Calculated properties

With r²SCAN+U, we obtain for CoTiP2O8 (P-1, no. 2) (remark: without LO-TO splitting) a top optical phonon of 1262 cm-1. With r²SCAN, we obtain for MnP-type PdSi (remark: without LO-TO splitting) a top optical phonon of 378 cm-1. With r²SCAN+rVV10, we obtain for NH4CdBr3 (Pnma, no. 62) (remark: has imaginary modes; without LO-TO splitting) a top optical phonon of 3442 cm-1. With r²SCAN, we obtain for antifluorite PbMg2 (remark: without LO-TO splitting) a top optical phonon of 217 cm-1. With r²SCAN, we obtain for β-NaFeO2-type CdGeN2 (remark: without LO-TO splitting) a top optical phonon of 806 cm-1. With r²SCAN, we obtain for pyrite-type MgSe2 (remark: without LO-TO splitting) a top optical phonon of 273 cm-1. With r²SCAN+U, we obtain for Sr(VO)2(PO4)2 (Fdd2) (remark: without LO-TO splitting) a top optical phonon of 1127 cm-1. Calculations on PtP2O7 (P21/c, no. 14) with r²SCAN (remark: without LO-TO splitting) yield a top optical phonon of 1202 cm-1. Calculations on TmPS (Pnma) with r²SCAN (remark: without LO-TO splitting) yield a top optical phonon of 405 cm-1. With r²SCAN, we obtain for CaCu3Sn4O12 (calcium copper tin oxide) (Im-3, no. 204) (remark: without LO-TO splitting) a top optical phonon of 691 cm-1. Calculations on SrHfN2 (strontium hafnium nitride) (P4/nmm, no. 129) with r²SCAN (remark: without LO-TO splitting) yield a top optical phonon of 744 cm-1. With r²SCAN+rVV10, we obtain for Na3GdBr6 (sodium gadolinium bromide) (P21/c, no. 14) (remark: without LO-TO splitting) a top optical phonon of 191 cm-1.